Task: estimate the PBEsol on r2SCAN geometries result for dissolved Cu in TaN (P-62m) (rich limits set by the pure elements or spontaneous vacancies, ignoring other compounds) (remark: the same calculation in r2SCAN missed its lab check; may not be converged with the cell's size; this route is in doubt).
Answer: Q (V_Ta mechanism, equilibrium, Ta-rich, from the most stable site) 6.94 eV and equilibrium E_a for Ta-vacancy-assisted diffusion from the ground-state site, N-rich 4.25 eV

Task: estimate the optB86b-vdW on r2SCAN geometries result for dissolved K in Ta2C (P-3m1) (rich limits set by the pure elements or spontaneous vacancies, ignoring other compounds) (remark: the same calculation in r2SCAN missed its lab check).
Answer: Q (V_Ta mechanism, equilibrium, Ta-rich, from the most stable site) 7.44 eV and equilibrium E_a for Ta-vacancy-assisted diffusion from the ground-state site, C-rich 6.44 eV

Task: estimate the optB86b-vdW on r2SCAN geometries result for Ir solute in ditantalum nitride (P-31m) (chemical-potential range limited by precipitation of the pure elements or by vacancies forming spontaneously, without other compounds as competing phases) (remark: the same calculation in r2SCAN missed its lab check).
Answer: Q (V_Ta mechanism, equilibrium, Ta-rich, from the most stable site) 5.39 eV and equilibrium E_a for Ta-vacancy-assisted diffusion from the ground-state site, N-rich 3.84 eV